rev-vdW-DF2 gives the reaction CO2* → CO* + O* on Mo(110) (remark: this method missed its lab check) a forward activation barrier from the adsorbed reactant of 0.27 eV and an apparent activation energy relative to the gas-phase reactant of -1.29 eV.